## cubic AlOs (Pm-3m), vacancy-assisted Na migration, substitutional on the Os site, paired with an Os vacancy, chemical potentials limited by the elemental phases or spontaneous vacancy formation, competing compounds neglected
DFT (r2SCAN) results
remark: this method missed its lab check; an upper bound; diffusion in real samples may be far faster
activation energy of diffusion with equilibrium vacancies (Os-rich): 4.02 eV
activation energy of diffusion with equilibrium vacancies (Al-rich): 3.13 eV